According to mTASK, Al2 B2 Ga1 P5 (R3m) has a hole mass (harmonic mean over directions) of 0.366 m_e.
At the DFT (r2SCAN) level, Al2 S1 Se1 Te1 (Cm) shows a hole mass (harmonic mean over directions) of 0.758 m_e.
At the DFT (r2SCAN) level, As2 Ga1 In2 P1 (Cm) shows a hole mass (harmonic mean over directions) of 0.100 m_e.
According to DFT (PBEsol), KB2NbO6 (R-3) (remark: doubtful) has a hole mass (harmonic mean over directions) of 3.897 m_e.